Compound, Symmetry, System, Functional, Remark, Result
Zn₁₄Ta₁₃S₁₅, "P4̄m2, no. 115", -, DFT-r2SCAN, -, mean atomic volume 18.5 Å³ per atom
LaOsGe₃, "I4mm, no. 107", (1 0 0) surface plane, r2SCAN+rVV10, -, surface formation energy 1.44 J/m2
CrAlSi, I4mm, -, DFT-r2SCAN, -, bulk modulus 159 GPa
Cs₆TlMnO₆, "P2₁/m, no. 11", -, DFT-r2SCAN, -, D_calc 5.00 g/cm^3; E_compound − E_competing phases 18 meV/atom; energy of cohesion 3.43 eV atom⁻¹
PdSi₆₄, "P4̄3m, no. 215", (1 0 0) surface plane, DFT-r2SCAN, -, surface formation energy 1.48 J/m2
RbBiMo₂O₈, "P3̄m1, no. 164", -, DFT-r2SCAN, -, bulk modulus 26 GPa
Ca₃La₇Ce₃N₁₃, "Cm, no. 8", -, Boltzmann equation in r2SCAN, -, ratio of maximum to minimum directional lattice thermal conductivity at 300 K from the Boltzmann transport equation with the r2SCAN functional 1.64; smallest principal value of the lattice thermal conductivity tensor at 300 K from the Boltzmann transport equation with r²SCAN 1.58 W m-1 K-1; mean relative spectral width of the phonon modes at 300 K from Boltzmann transport theory at the r²SCAN level 7.05 %; directionally averaged lattice thermal conductivity κL at 300 K from the r2SCAN phonon BTE 1.98 W m-1 K-1
Fe₃Te, "P4/nmm, no. 129", "double counting: fixed, bands: r2scan, kelvin: 600", r2SCAN+DMFT at 600 K with a fixed double counting, -, resistivity change with the assumed scattering rate scaled by 0.1 2 %; electronic thermal conductivity κe in the paramagnetic state at 600 K from DMFT 6.7 W m-1 K-1
ZnBe₄Te₅, "I4̄, no. 82", -, DFT-r2SCAN, -, bulk modulus 57 GPa
TlAlTe₂, "I4/mcm, no. 140", -, AFQMC on the volume (with the RPA's size correction), -, AFQMC equilibrium volume 30.85 Å³ per atom; volume correction ΔV/V from AFQMC -3.7 %; B0 (AFQMC) 26 GPa
MgSb2Te4, R-3m, -, vdW-DF-cx, -, mean atomic volume 31.1 Å³ per atom
C10H17, P-1, -, HSE06+D3, -, mean atomic volume 7.9 Å³ per atom
NaGa₂As₂, "R3̄m, no. 166", -, DFT-r2SCAN, -, "square root of the Fermi-surface average of v_F² 5.28 10⁵ m/s; ħω_p,a 2.91 eV; plasma frequency ωp along b 2.91 eV; ħω_p,c 1.16 eV"
Mg4HgS5, R3m, -, Boltzmann equation in the hybrid HSE06, -, wave-like tunneling fraction of κL at 300 K from the Boltzmann transport equation with HSE06 2.22 %; HSE06 Boltzmann-transport lattice thermal conductivity anisotropy (highest/lowest direction) at 300 K 7.18; lowest directional lattice thermal conductivity at 300 K from the Boltzmann transport equation with HSE06 1.49 W m-1 K-1; average fractional linewidth Γ/ω at T = 300 K from the HSE06 phonon BTE 1.73 %; average lattice thermal conductivity at 300 K (HSE06) 7.6 W m-1 K-1
La₃Sc₂Al₃O₁₂, "Ia3̄d, no. 230", -, DFT-HSE06, -, computed Eg (direct) 5.36 eV; computed SOC-corrected band gap 5.34 eV; D_calc 5.05 g/cm^3; E_compound − E_competing phases 9 meV/atom
Cs3KSnO4, Cc, -, DFT-r2SCAN, -, mean atomic volume 24.5 Å³ per atom
SnAs2, Pnma, temperature: 300, DFT-r2SCAN, -, κL along c at 300 K (r2SCAN-BTE) 2.85 W m-1 K-1
Zr₂Nb₃C₄O, "R3̄m, no. 166", -, DFT-PBEsol, -, magnetic moment per atom 0.00 Bohr magnetons per atom
MnV₄O₁₀, "C2, no. 5", -, r2SCANh, -, magnetic moment per atom 0.47 Bohr magnetons per atom
PbBi₂Te₄, "C2/c, no. 15", (2 2 1) surface plane, r2SCAN+rVV10, -, surface formation energy 0.35 J/m2
TiSnB₂Se₆, "R3̄, no. 148", -, optB88-vdW, -, computed E_gap 0.33 eV
ScAlF₆, "R3̄, no. 148", -, DFT-r2SCAN, -, magnetic moment per atom 0.00 Bohr magnetons per atom
GaVO₄, "P1̄, no. 2", -, G0W0@r2SCAN, -, one-shot GW band gap 3.36 eV
CHOF₃, "Cmc2₁, no. 36", -, r2SCAN+rVV10, -, magnetic moment per atom 0.00 Bohr magnetons per atom
FeO, "I4̄m2, no. 119", "double counting: following, bands: pbesol, kelvin: 600, wavelength: 633", PBEsol+DMFT at 600 K with no U on the anions, "as a metal, which may be false", paramagnetic band gap in the DMFT optical calculation 0.0 eV; DMFT reflectance at 633 nm 12 %; α_DMFT(λ = 633 nm) 3.0 per μm; optical spectral weight ratio SW_DMFT/SW_band (0.5 eV cutoff) 5 %; solar absorptivity of the planar metal surface from dynamical mean-field theory 89 %; T_vis of a 10 nm metal film from DMFT 88 %
PbLaCoRuO₆, "Pc, no. 7", -, DFT-r2SCAN, -, computed E_gap 0.49 eV
AcIn₃, "Pm3̄m, no. 221", -, DFT-PBEsol, -, formation energy from the elements -0.42 eV atom⁻¹
Be3I4Br2, I-42d, -, HSE06+D3, -, computed Eg (direct) 4.96 eV; D_calc 4.56 g/cm^3; E_compound − E_competing phases 12 meV/atom
WMoO₄, "Cmmm, no. 65", -, r2SCAN+U, -, shear modulus 99 GPa; modulus of elasticity 261 GPa
gamma-SmB₃O₆, -, -, DFT-r2SCAN, -, formation energy from the elements -2.96 eV atom⁻¹
Lu₂CoMnO₆, "P2₁/c, no. 14", -, r2SCAN+U, -, mean atomic volume 10.7 Å³ per atom
BiGeSe₃, "R3̄, no. 148", -, HSE06+D3, -, computed E_gap 0.71 eV